Simulation summary

Crystal  Symmetry  Functional  Remark  Result
Na4HCl2Br  P2/m  DFT-PBEsol  without LO-TO splitting  highest-frequency Γ mode without LO–TO splitting 508 1/cm
Ca2Zn2AsS2Cl  Imm2  WC  doubtful: it relaxed to a cell whose proportions differ from the given one's by over 8%  enthalpy of formation -1.22 eV atom⁻¹
Cr-Fe-Al compound Cr3FeAl4  P4/mmm, tetragonal  AM05  not the ground state  density of states within about 0.2 eV of the Fermi energy 0.816 states/eV per atom; spin polarization around the Fermi energy -31.97 %; maximum site-projected spin moment 2.439 μB
Hg4SeTe3  R-3m, rhombohedral  DFT-PBEsol  -  V/N 26.0 A^3/atom